crystal, case, method, remark, log10 of the forward rate constant from the adsorbed state (s⁻¹) at 400 °C
OH-terminated amorphous SiO2 (4.1 OH nm⁻²), "reaction WF6 → WF5* + F* at a full inhibitor layer of acetic acid (bound by AcOH + OH* → C2H3O2* + H2O; 3.4 per nm²), less one molecule per cell,, 1.45 nm² cell, gas at 10 Pa", transition-state theory on rev-vdW-DF2//r²SCAN+rVV10, not checked against measurements; one patch of a glass that a learned potential made; the slab has a lower form; with estimated vibrations, 1.8